PBEsol run on Ag₂CuSn (No. 31), at 4 gigapascals finished: volume = 16.2 Å^3/atom